With MACE-MPA-0 (machine-learned potential), we obtain for Mo3RhPt2 (space group P3m1) an energy of formation of 0.0 eV/atom. Calculations on Hf₂ScN (space group P6₃/mmc) with rMS-RPBEl (remark: doubtful: it includes the strain energy of another functional's geometry) yield an energy of formation of -0.8 eV/atom. Calculations on Li₂C₂N₂SeS (space group P1) (P1 order with 56% unlike pairs) with SevenNet-0 (machine-learned potential) yield an energy of formation of -0.4 eV/atom. Calculations on Ga4SbBi3 (space group R3m) with MS0 (remark: doubtful: it includes the strain energy of another functional's geometry) yield an energy of formation of 0.0 eV/atom. With GGA-PBEsol, we obtain for MgSnPAs (space group I2₁2₁2₁) an energy of formation of -0.3 eV/atom. With MACE-MPA-0 (machine-learned potential), we obtain for Pt₂CoNi₉ (space group P4/mmm) an energy of formation of 0.0 eV/atom. Calculations on C₄H₉Sb₇ (space group P2₁/m) with MS0 (remark: doubtful: it includes the strain energy of another functional's geometry) yield an energy of formation of 0.3 eV/atom. With HSE06 hybrid DFT, we obtain for ZnAlPSe (space group R3m) an energy of formation of -0.8 eV/atom. With MS0, we obtain for Pb₂GaNbO₆ (space group Fm-3m) an energy of formation of -1.9 eV/atom. With vdW-DF2, we obtain for Au₉AgIn₂ (space group I4/mmm) (I4/mmm order with 56% unlike pairs) (remark: doubtful: it includes the strain energy of another functional's geometry) an energy of formation of 0.1 eV/atom. With MACE-MPA-0 (machine-learned potential), we obtain for Ta₅WV₄ (space group P4/mmm) an energy of formation of 0.0 eV/atom. Calculations on HfGeSn₂Se₈ (space group P-1) with rev-vdW-DF2 (remark: doubtful: it includes the strain energy of another functional's geometry) yield an energy of formation of -0.4 eV/atom.